Computed values

DD-PBE0 on HSE06 geometries run on MgO (Fm-3m), N on O's site next to Na on Mg's site, charge +1, spin 1/2, about Cs symmetry, nucleus: Na with 5 O at 2.20 to 2.23 Å and 1 N at 2.70 Å, part of the defect, 2.7 Å from the atom with the most spin (remark: this charge is never the stable one; the isotropic part lacks core polarization) finished: a_iso(²³Na) = -1.00 MHz, axial component (A∥ − A_iso)/2 of the sodium-23 hyperfine tensor = 0.61 MHz